Simulation summary

[r²SCAN+rVV10] the 180° domain wall on (010) in polar orthorhombic (Pca21) ZrO2, with the tetragonal pattern kept and the polar layers in register, at +1% biaxial strain across the polar axis (remark: not checked against measurements): theoretical band gap (of a single domain, on the supercell's k-mesh) = 4.40 eV, theoretical band gap (with the walls, on the supercell's k-mesh) = 4.36 eV, ΔEv (relative to single domain) = 0.08 eV, conduction band offset relative to a single domain = 0.03 eV
[HSE] (Al, Ta)-codoped t-HfO2 (P42/nmc) with dopants on 12.5% and 12.5% of cation sites, respectively, fully relaxed Hf24Al4Ta4O64 supercell, one special quasi-random structure (remark: not checked against measurements; the tetragonal cell is distorted, and is tetragonal only on average): theoretical band gap (counting any defect levels) = 5.29 eV
[HSE06 on r²SCAN+rVV10 geometries] Al–Sc co-doped polar o-phase HfO2 (Pca2_1) with Al on 3.12% and Sc on 3.12% of cation sites, compensated by vacancies on 1.56% of O sites, no applied stress, one quasirandom Hf30AlScO63 supercell, single-domain homogeneous reversal by way of the T phase (P4_2/nmc): theoretical band gap (at the transition state) = 5.84 eV
[DD-PBE0 on r²SCAN+rVV10 geometries] anatase TiO2 with 1 Nd for Ti and 1 interstitial H in 8 formula units, lowest arrangement found, stress-free, space group P1 (remark: not checked against measurements; 4f levels left out): theoretical band gap = 3.98 eV
[LDA] samarium-doped tetragonal ZrO2 (space group P42/nmc) with Sm on 18.8% of its cation sites and compensating vacancies on 4.69% of its O sites, fully relaxed Zr26Sm6O61 supercell, one special quasi-random structure (remark: not checked against measurements; the tetragonal cell is distorted, and is tetragonal only on average; nearer to cubic than to tetragonal; 4f levels left out): theoretical band gap (counting any defect levels) = 3.73 eV
[HSE06 on r²SCAN+rVV10 geometries] (Lu, Nb)-codoped t-ZrO2 (P42/nmc) with dopants on 6.25% and 6.25% of cation sites, respectively, fully relaxed Zr28Lu2Nb2O64 supercell, one special quasi-random structure (remark: not checked against measurements): theoretical band gap (counting any defect levels) = 4.81 eV
[r²SCAN+rVV10] polar orthorhombic (Pca21) HfO2 with Ce on 12.5% of the cation sites, with the dopants filling adjacent cation planes in turn, normal to the polar phase's b axis, stress-free, Hf28Ce4O64 cell (remark: not checked against measurements): theoretical band gap (counting any defect levels) = 2.35 eV
[r²SCAN] Ti-substituted Pbca Hf0.5Zr0.5O2 (antipolar orthorhombic), Ti/(all cations) = 6.25%, in-plane lattice fixed to the polar phase's (111) plane at +2% biaxial strain, most stable orientation of this phase, one Hf15Zr15Ti2O64 special quasirandom structure (remark: not checked against measurements): theoretical band gap (counting any defect levels) = 3.25 eV
[GGA-PBEsol] Hf0.25Zr0.75O2 with the monoclinic P21/c structure and 6.25% cationic substitution by Ge, fully relaxed Zr23Hf7Ge2O64 supercell, one special quasi-random structure (remark: not checked against measurements): theoretical band gap (counting any defect levels) = 3.45 eV
[DD-PBE0 on r²SCAN+rVV10 geometries] rutile-structured TiO2 with 2 aluminum substituted for titanium and 1 missing oxygen atom per 8 formula units, lowest-energy arrangement considered, 0% biaxial epitaxial strain, (101) film, space group Cm, No. 8 (remark: not checked against measurements): theoretical band gap = 3.78 eV
[HSE06 on r²SCAN+rVV10 geometries] boron-doped wurtzite AlN (25% of cation sites) with dopants filling consecutive basal planes in turn, Al36B12N48 cell at its equilibrium lattice parameters (remark: this method missed its lab check): theoretical band gap (counting any defect levels) = 4.74 eV
[G0W0@PBEsol on r²SCAN+rVV10 geometries] (111)-oriented rock-salt SrO/BaO superlattice, P-3m1 phase, 2/1 cation-layer periodicity, no external stress (remark: not checked against measurements): theoretical band gap = 4.64 eV
[HSE06 on r²SCAN+rVV10 geometries] (10-10)-plane 180° domain wall of wz-CdSe, IDB* zigzag inversion domain boundary, +3% biaxial strain perpendicular to the c axis (remark: not checked against measurements; small changes of the gap are unreliable): theoretical band gap (of a single domain, on the supercell's k-mesh) = 1.37 eV, theoretical band gap (with the walls, on the supercell's k-mesh) = 1.37 eV, ΔEv (relative to single domain) = 0.02 eV, conduction band offset relative to a single domain = 0.02 eV
[HSE06 on r²SCAN+rVV10 geometries] layered hexagonal ZnO doped with 16.7 cat% Be, held flat, fully relaxed Zn40Be8O48 supercell, one special quasi-random structure (remark: this method missed its lab check): theoretical band gap (counting any defect levels) = 3.17 eV
[r²SCAN+rVV10] tetragonal (P42/nmc) ZrO2 with Ba on 3.12% of the cation sites and compensating vacancies on 1.56% of the O sites, clamped to the polar phase's (111) plane at 0% biaxial strain, in its own lowest orientation, one quasi-random Zr31BaO63 cell (remark: not checked against measurements): theoretical band gap (counting any defect levels) = 4.41 eV
[r²SCAN] GaN in the flat-layer P6_3/mmc-type hexagonal structure (planarity imposed), with Zn on 33.3% and Ta on 16.7% of cation sites, fully relaxed Ga24Zn16Ta8N48 supercell, one special quasi-random structure (remark: the same calculation in HSE06 missed its lab check): theoretical band gap (counting any defect levels) = 1.97 eV